At the r2SCAN level, a random solid solution of Co₀.₂₅Mn₀.₇₅Sn₂ in I4/mcm shows a mean separation between nearest-neighbor manganese atoms of 2.77 Å, an average Mn–Co bond length of 2.67 Å, an average Mn–Sn bond length of 2.86 Å, a mean separation between nearest-neighbor cobalt atoms of 2.94 Å and an average Co–Sn bond length of 2.82 Å.